- H$_{3}$PtSr (#221): PBEsol magnetization M 0.00 Bohr magnetons per atom
- BaH$_{7}$Ru$_{2}$ (#65): r2SCAN magnetization M 0.00 Bohr magnetons per atom
- Hf4CN3 (R-3m): r2SCAN magnetization M 0.00 Bohr magnetons per atom
- AlO$_{3}$Y (#185): r2SCAN magnetization M 0.00 Bohr magnetons per atom
- AgAuSe (Cmcm): HSE06 magnetization M 0.00 Bohr magnetons per atom
- CdN$_{6}$ (#166): r2SCAN magnetization M 0.00 Bohr magnetons per atom
- SnSO4 (P21/m): r²SCAN+rVV10 magnetization M 0.00 Bohr magnetons per atom
- BLiMgO$_{3}$ (#176): r2SCAN magnetization M 0.00 Bohr magnetons per atom
- KO$_{3}$V (#57): r2SCAN magnetization M 0.00 Bohr magnetons per atom
- MgS2 (Pa-3): r²SCAN+rVV10 magnetization M 0.00 Bohr magnetons per atom
- Hf$_{6}$OsTe$_{2}$ (#189): rev-vdW-DF2 magnetization M 0.00 Bohr magnetons per atom
- BeCaI$_{4}$ (#63): r²SCAN+rVV10 magnetization M 0.00 Bohr magnetons per atom
- H$_{7}$KMg$_{2}$Na$_{2}$ (#139): rev-vdW-DF2 magnetization M 0.00 Bohr magnetons per atom
- Ca$_{2}$O$_{4}$Ti (#55): HSE06 magnetization M 0.00 Bohr magnetons per atom
- As$_{2}$Na$_{2}$Ti (#72): r²SCAN+rVV10 magnetization M 0.00 Bohr magnetons per atom
- CsF$_{3}$ (#166): r²SCAN+rVV10 magnetization M 0.00 Bohr magnetons per atom
- O$_{8}$Te$_{3}$Zn$_{2}$ (#15): HSE06 magnetization M 0.00 Bohr magnetons per atom
- Cu$_{2}$Ga$_{4}$Te$_{7}$ (#5): r²SCAN+rVV10 magnetization M 0.00 Bohr magnetons per atom
- ZrSCl (P3m1): r²SCAN+rVV10 magnetization M 0.00 Bohr magnetons per atom
- BeGdH$_{2}$Ir (#194): r2SCAN (remark: the magnetic order is undecided) magnetization M 1.45 Bohr magnetons per atom
- CuAu-ordered CuInS$_{2}$ (#115): r²SCAN+rVV10 magnetization M 0.00 Bohr magnetons per atom
- TiBeB (P-6m2): r²SCAN+rVV10 magnetization M 0.00 Bohr magnetons per atom
- Cs3Li2SnAs3 (P-62m): r²SCAN+rVV10 magnetization M 0.00 Bohr magnetons per atom
- Pb$_{5}$S$_{6}$Tl (#12): r2SCAN magnetization M 0.00 Bohr magnetons per atom
- YPdSi3 (I4mm): r2SCAN magnetization M 0.00 Bohr magnetons per atom
- FKO$_{2}$Ti (#51): r²SCAN+rVV10 magnetization M 0.00 Bohr magnetons per atom
- niningerite (MgS): r²SCAN+rVV10 magnetization M 0.00 Bohr magnetons per atom
- Ta2WH2 (Imm2): r2SCAN magnetization M 0.00 Bohr magnetons per atom
- Al$_{3}$C$_{4}$HfSc (#186): r2SCAN magnetization M 0.00 Bohr magnetons per atom
- B$_{4}$DyMo (#55): r2SCAN (remark: 4f moments left out) magnetization M 0.00 Bohr magnetons per atom
- GeS$_{2}$Sr (#14): r²SCANh magnetization M 0.00 Bohr magnetons per atom
- AlO$_{4}$Sb (#113): r²SCAN+D4 magnetization M 0.00 Bohr magnetons per atom